When RbPbCl3 (R-3) is calculated with SevenNet-0+D3(BJ) (machine-learned potential), the volume is 34.6 Å³/atom.

When YS2 (P21/c) is calculated with PBEsol, the bulk modulus is 90 GPa.

When Cu2ZrTe3 (Imm2) (at 2 GPa) is calculated with HSE06, the volume is 28.2 Å³/atom.

When UCdO4 (R-3m) (+3% (0001) biaxial strain) is calculated with r2SCAN, the hole mass (harmonic mean over directions) is 1.908 m_e, the energy relative to the unstrained cell is 13.09 meV/atom and the mean in-plane stress, positive in tension is 5.198 GPa.

We ran HSE03 on CaIrP (Pmc21) and found that its density of states within about 0.4 eV of the Fermi level is 0.472 states/eV per atom.

When Hf2VC2N (Imm2) is calculated with r²SCAN+SOC, the theoretical band gap is 0.00 eV.

We ran PBEsol on tetragonal SrSnO3 (I4/mcm) and found that its onset of strong absorption (10 per μm) is 3.326 eV, its reflectance at 589 nm is 15.36 %, its refractive index at 589 nm is 2.289, its extinction coefficient at 589 nm is 0.009, its refractive index at 193 nm is 2.474 and its extinction coefficient at 193 nm is 0.736.

When ilmenite NiTiO3 (R-3) is calculated with PBEsol (remark: doubtful), the mean electron effective mass is 2.16 m_e.

When Co3PtPdNi7 (Pmmm) is calculated with SevenNet-l3i5 (machine-learned potential) (remark: without LO-TO splitting), the highest zone-center phonon frequency is 301 cm-1.

When Rh4Zn3Bi (I4/mmm) is calculated with PET-MAD-S 1.6 (machine-learned potential), the bulk modulus is 161 GPa.

We ran r2SCAN on Y4Hf3Si3O18 (Cm) (remark: doubtful) and found that its mean electron effective mass is 1.55 m_e.

We ran LDA on Sb2InSn (P4/mmm) (-3% (001) biaxial strain) (remark: doubtful: the k-mesh, or the interpolation on it, may be too coarse) and found that its density of states within about 0.2 eV of the Fermi level is 0.498 states/eV per atom and its mean Fermi velocity is 9.164 10⁵ m/s.

We ran r²SCAN+SOC on cubic BaFeO3 (Pm-3m) (uniaxial strain ∥ [001]: -1.2%) and found that its density of states within about 0.2 eV of the Fermi level is 0.139 states/eV per atom, its largest spin moment on one atom is 3.445 μB and its largest orbital moment on one atom, in size is 0.015 μB.

We ran PBEsol on W2Ru5Ir (Amm2) and found that its lowest optical phonon at the zone centre (negative if imaginary) is 105.4 cm⁻¹.

We ran rigid-ion Morse (force field) on Al2Ti2O7 (C2/c) (+2.25% uniaxial strain along [001]) and found that its energy relative to the unstrained cell is 2.652 meV/atom and its uniaxial stress, positive in tension is 3.362 GPa.

We ran HISS on Ta3VRh2 (Fmm2) and found that its volume is 16.2 Å³/atom.

We ran r2SCAN on Zr3Pt2NiGe3 (P3m1) (-0.5% (11-20) biaxial strain) and found that its theoretical band gap is 0.95 eV.

When HgBiAsSe (R3m) is calculated with PET-OMAD-S (machine-learned potential), the lowest optical phonon at the zone centre (negative if imaginary) is 18.34 cm⁻¹.

When Pb2HgZnSe4 (Pm) is calculated with HSE06, the theoretical band gap is 1.66 eV.

When Tl3ClBr2 (P-3m1) is calculated with SevenNet-l3i5 (machine-learned potential), the lowest optical phonon at the zone centre (negative if imaginary) is 22.95 cm⁻¹.

We ran PBEsol on YGaCO (R-3m) (remark: without LO-TO splitting) and found that its highest zone-center phonon frequency is 647 cm-1.

We ran evGW0@r²SCAN on ZrPtS4 (P2/m) and found that its theoretical smallest direct gap is 1.952 eV.

We ran rVV10 on B2 CoSi (AFM, alternating (001) planes) and found that its density of states within about 0.4 eV of the Fermi level is 0.685 states/eV per atom, its largest spin moment on one atom is 0.000 μB and its energy relative to the ferromagnetic start is 8.40 meV per Co atom.

We ran vdW-DF2 on RhSn2 (Pnma) and found that its density of states within about 0.4 eV of the Fermi level is 0.478 states/eV per atom.